Computed values

Task: estimate the r2SCAN+rVV10 result for tricarbonyl(trimethylenemethane)ruthenium adsorbed on a full inhibitor layer of trimethoxy(propyl)silane (bound by Si(nPr)(OMe)3 → SiC6H15O3* + ½ H2; 1.9 per nm²) on clean Ru(0001) surface (1.57 nm² supercell).
Answer: minimum O(molecule)–H(inhibitor) distance 2.47 angstrom, height of the precursor Ru atom above the topmost heavy atom of the undisturbed layer 1.6 angstrom and net Bader charge on the adsorbed molecule -0.02 e

Task: estimate the r2SCAN+rVV10 result for Mo(CO)6 adsorbed on a full inhibitor layer of acetic acid (bound by AcOH → C2H3O2* + ½ H2; 7.4 per nm²) on bare W(110) (1.48 nm² cell).
Answer: minimum O(molecule)–H(inhibitor) distance 2.58 angstrom, height of the precursor Mo atom above the topmost heavy atom of the undisturbed layer 4.4 angstrom and net Bader charge on the adsorbed molecule -0.07 e